Computed values

monoclinic ZnGaInO₄ in P2/m, no. 10, Mn substitutional on Ga (Mn_Ga), Ga and Zn ordered in rows, charge +1, spin 3/2, about Cs symmetry, nucleus: Ga with 4 O at 1.88 to 1.90 Å, 3.15 Å from the atom with the most spin / DFT-HSE06 (remark: the isotropic part lacks core polarization) / Fermi contact term for ⁶⁹Ga: 13.0 MHz / anisotropic part (A∥ − a_iso)/2 of the ⁶⁹Ga hyperfine interaction: 1.12 MHz
Sb solute at the Σ5(210)[001] STGB in fcc Cu, A = 0.86 nm² per solute / DFT-PBEsol (remark: the same calculation in r2SCAN missed its lab check) / ΔE_seg for the most stable segregation site, bulk Cu substitutional reference (negative = attractive): -0.92 eV
aqueous cleavage of the Si-O bond of Si(OH)3-OH by HF with HCl, 3 extra explicit H2O, [preassociated etchant] = 1 M, associative mechanism / ωB97M-V/SMD//B3LYP-D4 (remark: this method missed its lab check) / electronic energy of the pre-reaction complex with respect to the separated reactants: -50.3 kJ mol⁻¹ / electronic energy of TS1 (Si–F bond formation and H transfer) relative to the separated reactants: -16.6 kJ mol⁻¹ / ΔE_elec of the first intermediate (adduct) vs. separated reactants: -38.8 kJ mol⁻¹ / ΔE(TS2, 2 H transfers) relative to separated reactants: -27.2 kJ mol⁻¹ / electronic energy of the second intermediate (adduct) relative to the isolated reactants: -65.6 kJ mol⁻¹ / electronic energy ΔE of the third reaction intermediate (adduct) measured from the separated reactants: -65.9 kJ mol⁻¹
gaseous HfCl(OMe)⁻, doublet, anion of: chloro(methoxo)hafnium / ωB97X-D3(BJ) / zero point energy (ZPE): 1.133 eV / lowest vibrational frequency in the harmonic approximation: 34 cm-1 / maximum harmonic wavenumber ν̃_max: 3025 cm-1
diffusion of the interstitial H in bulk C11b WSi2 / DFT-r2SCAN (remark: not checked against measurements) / diffusion barrier: 0.31 eV
N3≡Si• dangling bond near the Si₃N₄/GaN polar-face interfaces, 5.1 Å into the amorphous Si3N4 from interface 2, the N face, (000-1), of GaN against Si3N4, total charge 0, reaction: Si-H + HF → Si-F + H2 / RPBE (remark: one path at one site in one model; not checked against measurements) / relative energy of the initial configuration (zero: neutral passivated defect alone + gaseous HF): 0.72 eV / energy of the activated complex (ref. charge-neutral passivated site alone and free HF): 2.29 eV / final-state energy relative to the isolated neutral passivated site and gas-phase HF: 1.72 eV / reaction energy ΔEr with non-interacting reactants and non-interacting products: -0.90 eV
gas-phase dissociation SiH2(NEt2)2⁺ → SiH2(NEt2) + NEt2⁺ (rearranged) / ωB97M-V//ωB97X-D3(BJ) (remark: not checked against measurements) / dissociation energy at 0 K: 1.58 eV
amorphous SiO2 with 4.1 OH per nm², full inhibitor layer of (dimethylamino)dimethyl(3,3,3-trifluoropropyl)silane (bound by SiMe2(C2H4CF3)(NMe2) + H* → SiC5H10F3* + C2H7N), 1.45 nm² cell, 2.1 molecules per nm² / r²SCAN+rVV10 (remark: one patch of a glass that a learned potential made; the slab has a lower form) / slab E_HOMO (vacuum level = 0): -7.45 eV / energy of the slab's lowest empty electronic level with the vacuum level at zero: -1.72 eV
rutile TiO₂ supercell (16 formula units) containing 1 oxygen vacancy and 2 Al substituting for Ti, single-domain (100) thin film coherent with RuO₂, at 0 K and constant strain, energetically preferred among sampled configurations, P1 structure, axes of the rutile parent cell / r²SCAN+rVV10 with PBEsol's Born charges and ε∞ (remark: this method missed its lab check; the rutile cell can't hold a distortion that may lower it; the cell is polar, so this may be a frozen ferroelectric's response; r2SCAN+rVV10 missed a lab check of how strain shifts anatase's soft mode; undoped rutile TiO2 comes out much too soft) / induced polarization along the film normal at E = 1 MV/cm (softer bias polarity): 6.01 μC cm⁻² / dielectric energy storage density under 1 MV/cm perpendicular to the film for the softer field sign: 2.99 J/cm³
H-passivated Si₀.₅Ge₀.₅(100)-2×1 surface with one H atom per dimer atom, band of the Ge-H stretch of GeH bonded to two Ge and Si (one mode per cell), 1.2 nm² supercell / DFT-PBEsol (remark: not checked against measurements; one random arrangement of the alloy) / IR intensity per cell with the field normal to the surface: 10 km/mol
amorphous HfO₂ with 6.7 OH/nm², reaction [C2H3O2]* + Ru(tmm)(CO)3 → [C2H3O2]Ru(tmm)(CO)2* + CO (Ru(tmm)(CO)3 = tricarbonyl(trimethylenemethane)ruthenium) at a full inhibitor layer of acetic acid (bound by AcOH + OH* → C2H3O2* + H2O; 6.7 per nm²), 1.19 nm² surface unit cell / r²SCAN+rVV10 (remark: an unconfirmed saddle; one patch of a glass that a learned potential made) / dTS(Ru–O), reacting atoms: 2.63 angstrom / dTS(Ru–C), reacting atoms: 2.62 angstrom
C2H2 adsorbed on Si-terminated TiSi(210) (axes b < c < a) / rev-vdW-DF2 / shortest C–Si bond length between adsorbate and surface: 1.92 angstrom / shortest C–Ti bond length between adsorbate and surface: 2.20 angstrom / d_C–H of the adsorbed species: 1.10 angstrom / intra-adsorbate C–C bond length: 1.42 angstrom
tetragonal (P42/nmc) Hf0.5Zr0.5O2 with V on 12.5% of the cation sites and N on 6.25% of the anion sites, stress-free, one quasi-random Hf14Zr14V4O60N4 cell / DFT-r2SCAN (remark: not checked against measurements; the tetragonal cell is distorted, and is tetragonal only on average) / shortest axis of the pseudocubic unit cell: 5.051 angstrom / intermediate axis length of the pseudocubic unit cell: 5.062 angstrom / longest pseudocubic lattice parameter: 5.266 angstrom
Ir on Mo's site in free-standing monolayer 2H-MoTe2 / rev-vdW-DF2 (remark: not checked against measurements) / E_form (neutral, vs. fcc Ir and bcc Mo): 1.71 eV
cubic AlNi in Pm3̄m, no. 221, freestanding 1.42-nm-thick (110)-oriented thin film, 7-atomic-layer-thick film / PBEsol on rescaled r²SCAN geometries / Fermi-level DOS per atom: 0.491 states/(eV atom)
gaseous SeO(OH), name: hydroxooxoselenium / ωB97M-V//ωB97X-D3(BJ) / ΔE_relax (cation, neutral geometry → cation geometry): -0.25 eV / ΔE_relax (anion, neutral geometry → anion geometry): -0.32 eV
O-O dimer formed by self-trapped holes (peroxide, defect charge +2) in an amorphous oxide with cation ratio In:Ga:Zn = 2:1:2, on atoms within a few Å of an O site at the top of the valence band, originally bonded to In at 2.06 Å, In at 2.08 Å, Zn at 2.09 Å, Zn at 2.20 Å / HSE06 (relaxed in HSE06) (remark: a learned potential made the glass; not checked against measurements, and a related check on crystals missed; one site in one model; a lower form of another sort isn't counted) / effective Hubbard correlation energy U of the defect: -0.31 eV
gaseous Hf(NMe2)3 / PBE0-D3(BJ) / distance from the central Hf to the ligand N atom: 2.024 angstrom / q_IAO of the central Hf: 0.98 e / Bader charge of the central Hf atom: 1.86 e
clean Ru(0001) surface, inhibitor layer of phenol (bound by phenol → C6H5O* + ½ H2), 1.57 nm² surface unit cell / RPBE//r²SCAN+rVV10 (remark: r2SCAN+rVV10 missed its lab check on layers' densities and losses) / saturation uptake per unit area, until sites run out or further molecules gain over 2.0 eV less than the first: 3.2 molecules per nm²
adsorbed SiBr₄ on silicon-terminated MoSi₂(101̄1) (hexagonal polymorph) / rev-vdW-DF2 (remark: this method missed its lab check on binding energies) / ΔG_ads (harmonic approximation, 200 °C, 10 Pa): 0.74 eV / ΔG_ads (harmonic approximation, 300 °C, 10 Pa): 1.00 eV / ΔG_ads (harmonic approximation, 400 °C, 10 Pa): 1.24 eV
bixbyite In2O3 in Ia-3, Ni on In's site, S6-symmetric In site, charge +1, no free-carrier scattering, 1e20 defects/cm³ / PBEsol (partly with r²SCAN force constants) + T-matrix and Boltzmann transport (remark: the same calculation in r2SCAN missed its lab check on dopants that give free carriers; the change in the bonds probably reaches beyond the atoms calculated) / average phonon-defect relaxation rate 1/τ at 0.5 THz, mass mismatch only: 0.0040 ns⁻¹ / average phonon-defect relaxation rate 1/τ at 1 THz, mass mismatch only: 0.062 ns⁻¹ / average phonon-defect relaxation rate 1/τ at 1.5 THz, mass mismatch only: 0.32 ns⁻¹ / average phonon-defect relaxation rate 1/τ at 2 THz, mass mismatch only: 1.1 ns⁻¹ / average phonon-defect relaxation rate 1/τ at 3 THz, mass mismatch only: 10 ns⁻¹ / average phonon-defect relaxation rate 1/τ at 4 THz, mass mismatch only: 23 ns⁻¹
bare TiN(100), N atom (bonded to O, and to Ti of the surface) of intact adsorbed NO, coverage 0.86 per nm² / r²SCAN+rVV10 / nitrogen–oxygen bond length: 1.32 angstrom / length of the N-Ti bond to the substrate: 1.82 angstrom / height along the surface normal, measured from the adsorbate-free slab's topmost heavy atom: 1.8 angstrom
reaction Rh(cod)* → Rh(cyclo[CCH2CH2CHCHCH2CH2CH])* + H* on Rh(211), cod: 1,5-cyclooctadiene / optB88-vdW//rev-vdW-DF2 (remark: this method puts whole depositions too far uphill) / reaction energy relative to isolated adsorbed species, without coadsorbate interactions: -0.15 eV
outward migration of hydrogen at the Mo(321) stepped surface, 1.8 H/nm², subsurface (≤ 2.15 Å deep) → surface, most stable site of each, w/o tunneling / RPBE + harmonic transition-state theory on rescaled rev-vdW-DF2 geometries and vibrations / rate constant at 200 °C expressed as log₁₀(k/s⁻¹): 12.4 / rate constant at 300 °C expressed as log₁₀(k/s⁻¹): 12.5 / rate constant at 400 °C expressed as log₁₀(k/s⁻¹): 12.7
gas-phase reaction CH3N(CH3)CH2CH2NCH2 → HN(CH3)2 + CH2CHNCH2 / r²SCAN+rVV10//PBE0-D3(BJ) (remark: not checked against measurements) / ΔrH(298 K): 64.1 kJ mol⁻¹
dissociative attachment process e + NbCl₄(NCO) → Cl + NbCl₃(NCO)⁻ in the gas phase / r²SCAN-D4//ωB97X-D3(BJ) (remark: not checked against measurements) / thermodynamic threshold energy at 0 K: 0.81 eV
a free-standing (010) film of 6 cation layers cut from polar orthorhombic (Pca21) Hf0.5Zr0.5O2, polar axis c, Hf and Zr in alternate planes, with 1 × (O replaced by NH) on each face per 27 Å² cell / r²SCAN+rVV10 (remark: not checked against measurements) / polar displacement at the film center normalized to the bulk value (along the bulk polar direction): 88 % / in-plane cation–anion polar displacement magnitude δ∥ at the film center: 0.255 angstrom / magnitude of the relative cation–anion displacement along the surface normal in the middle of the slab: 0.000 angstrom
amorphous Ta₂O₅ with 4.7 OH/nm², reaction C6H6N* + H2 → aniline + H* at a full inhibitor layer of aniline (bound by aniline + OH* → C6H6N* + H2O; 3.9 per nm²), supercell area 1.27 nm², p_gas = 10 Pa / transition-state theory on ωB97M-V//r²SCAN+rVV10 (remark: r2SCAN+rVV10 missed its lab check on layers' densities and losses; one patch of a glass that a learned potential made; the slab has a lower form) / kB T² d ln k/dT for the reaction from the adsorbed state at 250 °C: 1.54 eV / log10[k(250 °C)/s⁻¹] for the adsorbed precursor state reacting: -3.4 / lg(k_rev/s⁻¹), T = 250 °C: 7.6 / kB T² d ln k_des/dT for the gaseous product at 250 °C: 0.81 eV / log10 of the rate coefficient for desorption of the gaseous product in s⁻¹ at 250 °C: 10.4 / log10 γ (γ = reaction probability per collision) at 250 °C: -17.0
the reaction ZnF* + H* → Zn* + HF* on Ir(111) / rev-vdW-DF2 (remark: this method missed its lab check; the saddle is only one stage's, and another may be higher; DFT didn't follow the whole path; the top lies below the separated reactants or products) / energy barrier measured from the isolated adsorbed reactants: 0.76 eV
near-interface Si vacancy at SiO₂ on Si(001) (model 3), at a depth of 4.8 Å in the Si from interface 2, site bound to 4 Si, Fermi energy at the Si valence band edge, Si as reference state / DFT-r2SCAN (remark: one site in one model; not converged with the cell's size; not checked against measurements) / E^f (q = +2): 3.58 eV
β-Ga2O3 in C2/m, interstitial Cu, charge +1, no free-carrier scattering, averaged over directions / HSE06 (partly with r²SCAN force constants) + T-matrix and Boltzmann transport (remark: the same calculation in r2SCAN missed its lab check on dopants that give free carriers; the defect's scattering is probably a little low) / lattice thermal conductivity κL (300 K, 1e17 defects/cm³): 16.2 W m⁻¹ K⁻¹ / phonon thermal conductivity at room temperature and a defect density of 1 × 10¹⁸ cm⁻³: 16.2 W m⁻¹ K⁻¹ / κ_lat(300 K) at a defect concentration of 1×10¹⁹ cm⁻³: 15.9 W m⁻¹ K⁻¹ / lattice contribution to the thermal conductivity at room temperature with 1 × 10²⁰ defects per cm³: 13.8 W m⁻¹ K⁻¹ / κL at room temperature with 1 × 10²¹ defects/cm³: 8.17 W m⁻¹ K⁻¹
rutile TiO₂ supercell (8 formula units) with 1 Si substituting for Ti, pseudomorphic (110) layer on IrO₂, SG Cm, ideal rutile axes a ≤ b, monodomain, 0 K, const. strain / DFT-PBEsol (remark: the same calculation in r2SCAN+rVV10 missed its lab check; for one orientation of the dopants; the cell is polar, so this may be a frozen ferroelectric's response; undoped rutile TiO2 comes out much too soft) / large-signal out-of-plane permittivity over ±1 MV/cm: 60.9 / induced polarization along the film normal at E = 1 MV/cm (stiffer bias polarity): 5.29 μC cm⁻² / stored energy density at an out-of-plane field of 1 MV/cm in the stiffer direction: 2.62 J/cm³